Simulation summary

Compound & Case & Theory & Remark & Minimum energy thermochemically required for the reaction at 0 K [eV] \\
\hline
gas-phase ion-pair formation e⁻ + SiH3(SiMe3) → SiH3⁻ + SiMe3⁺ + e⁻ & - & CCSD(T)//ωB97X-D3(BJ) & not checked against measurements & 8.23 \\
gas-phase dissociative ionization e⁻ + LaMe3 → LaMe2⁺ + CH3 + 2 e⁻ & - & ωB97M-V//ωB97X-D3(BJ) & not checked against measurements & 7.93 \\
gas-phase dissociative ionization e⁻ + SiH3(CH2SiMe3) → SiH2(CH2SiMe3)⁺ (rearranged) + H + 2 e⁻ & - & CCSD(T)//ωB97X-D3(BJ) & not checked against measurements & 10.08 \\
gas-phase dissociative electron attachment e⁻ + NiCl2(OMe2) → NiCl(OMe2) + Cl⁻ & - & ωB97M-V//ωB97X-D3(BJ) & not checked against measurements & -0.23 \\
gas-phase ion-pair formation e⁻ + MgMe(NH2) → Mg(NH2)⁺ + CH3⁻ + e⁻ & - & B2GP-PLYP-D3(BJ)//ωB97X-D3(BJ) & not checked against measurements & 9.83 \\
gas-phase dissociative electron attachment e⁻ + ZnEt(NEtMe) → ZnEt + NEtMe⁻ & - & B2GP-PLYP-D3(BJ)//ωB97X-D3(BJ) & not checked against measurements & 2.39 \\
MnO2 + O⁺ + 2e⁻ channel in the electron ionization of gas-phase MnO3 & - & ωB97M-V//ωB97X-D3(BJ) & not checked against measurements; unsure, as CCSD(T) disagrees; the double hybrid and the other functionals disagree & 17.26 \\
gas-phase dissociative ionization e⁻ + Mo(NtBu)F2 → Mo(NtBu)F + F⁺ + 2 e⁻ & - & ωB97M-V//ωB97X-D3(BJ) & not checked against measurements & 22.80 \\
dissociative electron ionisation of isolated Ta(OH)4 (products: Ta(OH)3, OH⁺, 2 e⁻) & - & B2GP-PLYP-D3(BJ)//ωB97X-D3(BJ) & not checked against measurements & 17.34 \\
dissociative electron ionisation of isolated RhF(CO)2 (products: RhF(CO), CO⁺, 2 e⁻) & - & PBE0-D3(BJ)//ωB97X-D3(BJ) & not checked against measurements; a ground state's spin is unsure & 15.90 \\
MoSF3 + F⁺ + 2e⁻ channel in the electron ionization of gas-phase MoSF4 & - & r²SCAN-D4//ωB97X-D3(BJ) & not checked against measurements & 22.26 \\
gas-phase dissociative ionization e⁻ + SnMe2 → SnMe⁺ + CH3 + 2 e⁻ & - & ωB97M-V//ωB97X-D3(BJ) & not checked against measurements & 9.09 \\
the gas-phase dissociative electron attachment e⁻ + CF2I2 → CF2I + I⁻ & - & PBE0-D3(BJ)//ωB97X-D3(BJ) & not checked against measurements & -1.02 \\
electron-impact production of O⁺ from gaseous ZrO with neutral Zr and 2 free electrons in the final state & - & ωB97M-V//ωB97X-D3(BJ) & not checked against measurements; a ground state's spin is unsure; spin-contaminated; an atom's spin-orbit lowering may be too small & 21.39 \\
gas-phase dissociative ionization e⁻ + BMe(NEtMe) → BMe⁺ + NEtMe + 2 e⁻ & - & CCSD(T)//ωB97X-D3(BJ) & not checked against measurements & 12.90 \\
the gas-phase dissociative electron attachment e⁻ + 4-MeOC6H4NH2 → C6H6NO (SMILES Nc1ccc([O])cc1) + CH3⁻ & parent molecule: 4-methoxyaniline & B2GP-PLYP-D3(BJ)//ωB97X-D3(BJ) & not checked against measurements; spin-contaminated & 2.52 \\
electron-attachment-induced fragmentation of vapor-phase PO2 into PO⁻ and neutral O & - & B2GP-PLYP-D3(BJ)//ωB97X-D3(BJ) & not checked against measurements & 4.05 \\
the gas-phase dissociative electron attachment e⁻ + SiEt3Cl → SiEt3⁻ + Cl & - & ωB97M-V//ωB97X-D3(BJ) & not checked against measurements & 4.13 \\
the gas-phase dissociative ionization e⁻ + Zr(SiH3)Cl3 → ZrCl3 + SiH3⁺ + 2 e⁻ & - & r²SCAN-D4//ωB97X-D3(BJ) & not checked against measurements & 10.57 \\
gas-phase dissociative electron attachment e⁻ + InMe2(NEt2) → InMe2 + NEt2⁻ & - & r²SCAN-D4//ωB97X-D3(BJ) & not checked against measurements & 1.78 \\
the gas-phase dissociative ionization e⁻ + Mo(O)Me → MoMe⁺ + O + 2 e⁻ & - & ωB97M-V//ωB97X-D3(BJ) & not checked against measurements; unsure, as CCSD(T) disagrees & 13.13 \\
Ta(NH2)2 + O⁺ + 2e⁻ channel in the electron ionization of gas-phase TaO(NH2)2 & - & CCSD(T)//ωB97X-D3(BJ) & not checked against measurements & 21.76 \\
dissociative electron ionisation of isolated CuF(OH) (products: CuF, OH⁺, 2 e⁻) & - & PBE0-D3(BJ)//ωB97X-D3(BJ) & not checked against measurements; the double hybrid and the other functionals disagree & 15.88 \\
gas-phase EI fragmentation pathway CH3CF2CH3 + e⁻ → [CH3CF2]⁺ + CH3 + 2e⁻ & parent molecule: 2,2-difluoropropane & B2GP-PLYP-D3(BJ)//ωB97X-D3(BJ) & this method's mean absolute error is over its lab check's limit & 11.71 \\
the gas-phase ion-pair formation e⁻ + C2F5 → C2F4⁺ + F⁻ + e⁻ & parent molecule: pentafluoroethyl radical & CCSD(T)//ωB97X-D3(BJ) & not checked against measurements & 9.80 \\
gas-phase dissociative ionization e⁻ + TaO(OMe)2 → TaO(OMe)⁺ + OCH3 + 2 e⁻ & - & PBE0-D3(BJ)//ωB97X-D3(BJ) & not checked against measurements & 12.10 \\
gas-phase dissociative ionization e⁻ + WOCl4(SMe2) → WOCl4 + Me2S⁺ + 2 e⁻ & - & ωB97M-V//ωB97X-D3(BJ) & not checked against measurements & 9.30 \\
electron-attachment-induced fragmentation of vapor-phase InH(NH2)2 into In(NH2)2⁻ and neutral H & - & r²SCAN-D4//ωB97X-D3(BJ) & not checked against measurements & 1.16 \\
gas-phase dissociative electron attachment e⁻ + InMe2(SiH3) → InMe2 + SiH3⁻ & - & CCSD(T)//ωB97X-D3(BJ) & not checked against measurements & 1.29 \\
gas-phase ion-pair formation e⁻ + TaMeCl3 → TaCl3⁺ + CH3⁻ + e⁻ & - & CCSD(T)//ωB97X-D3(BJ) & not checked against measurements & 10.29 \\
the gas-phase dissociative electron attachment e⁻ + SiH3Cl → SiH3⁻ + Cl & - & ωB97M-V//ωB97X-D3(BJ) & not checked against measurements & 3.25 \\
the gas-phase dissociative electron attachment e⁻ + Si(nBu)F2 → Si(nBu)F + F⁻ & - & PBE0-D3(BJ)//ωB97X-D3(BJ) & not checked against measurements & 2.00 \\